DFT results

With DFT (r2SCAN), we obtain for NiIr3O6 [No. 10] a magnetic moment per atom of 0.16 μ_B/atom.
With DFT (r2SCAN), we obtain for Sc6RhTe2 [P-62m] a middle principal plasma frequency normalised by the highest of 0.54, a fraction of incident solar radiation absorbed by a flat surface of 48 %, a T_vis (daylight, 10 nm thick film) of 39 %, a plasmonic figure of merit −ε′/ε″ at 633 nm of 0.18, a spectral reflectance at 633 nm of 52 % and a reflectance contrast between polarisations at 633 nm of 6 points.